First-principles data

| Formula | Symmetry | Case | Method | Remark | Formation energy [eV/atom] | experiment |
|---|---|---|---|---|---|---|
| Co2AgCu | I4/mmm, no. 139 | - | MACE-MPA-0 (machine-learned potential) | - | 0.36 | - |
| Cr3Mn4 | I4/mmm | - | r2SCAN+rVV10 | doubtful: a missing or small moment may come from starting with too little spin, or none | 0.34 | - |
| Heusler HfPd2Sn | - | - | r2SCAN meta-GGA | - | -0.71 | - |
| Pd2Zn3Al2 | C2/m, no. 12 | - | r2SCAN meta-GGA | - | -0.49 | - |
| ordered NbSnTe0.5S2.5Se | Cm, no. 8 | - | PET-OMat-S (machine-learned potential) | doubtful: it includes the strain energy of another functional's geometry | -0.54 | - |
| Ga6Te5Se | Cm, no. 8 | 2D form, 1-layer slab | DFT-LDA | doubtful: it includes the strain energy of another functional's geometry | -0.28 | - |
| BaPdAg2In4 | R-3m | - | BLYP | doubtful: it includes the strain energy of another functional's geometry | -0.22 | - |
| SrCoSi | P4/nmm | - | DFT-LDA | doubtful: it includes the strain energy of another functional's geometry | -0.53 | - |
| YCu3P2 | C2/m | - | GGA-PBEsol | - | -0.63 | - |
| ZnGa4As4S | R3m, no. 160 | - | mBEEF | doubtful: it includes the strain energy of another functional's geometry | -0.50 | - |
| W2Ru2Cu3Ni | Fmmm, no. 69 | - | MACE-MPA-0 (machine-learned potential) | - | 0.20 | - |
| BaIrCu | C2/m | - | PET-OMat-S (machine-learned potential) | - | -0.07 | - |
| CsNaMgO2 | C2/c | - | GGA-PBEsol | - | -1.78 | - |
| Zr2Nb2CN | P4mm, no. 99 | - | r2SCAN meta-GGA | - | -0.72 | - |
| TiPt2Zn2 | C2/m | - | HSE06 hybrid DFT | doubtful: it includes the strain energy of another functional's geometry | -0.74 | - |
| ordered Al1.5In0.5Ge2O7 | R-3m, no. 166 | - | r2SCAN meta-GGA | - | -2.11 | - |
| Rb2AgTaS4 | Fddd | - | PET-OMAD-S (machine-learned potential) | - | -1.05 | - |
| Mg2PtPd | Cmmm | - | BEEF-vdW | doubtful: it includes the strain energy of another functional's geometry | -0.79 | - |
| Ca3Cu4Si2 | C2/m, no. 12 | - | AM05 | doubtful: it includes the strain energy of another functional's geometry | -0.24 | - |
| Mg6Sn5Bi | Immm, no. 71 | - | PET-OMat-S (machine-learned potential) | - | -0.11 | - |
| B8 barium oxide | - | - | GGA-PBEsol | - | -2.60 | BaO (Fm-3m): formation enthalpy = -558 kJ/mol (298 K) |
| AgRh3NiPt4 | Fmm2 | - | r2SCAN meta-GGA | - | 0.04 | - |
| ZrTa3Al2C2 | P3m1, no. 156 | - | HSE06 hybrid DFT | doubtful: it includes the strain energy of another functional's geometry | -0.70 | - |
| Pd4BiP | Cm, no. 8 | - | HSE06 hybrid DFT | - | -0.50 | - |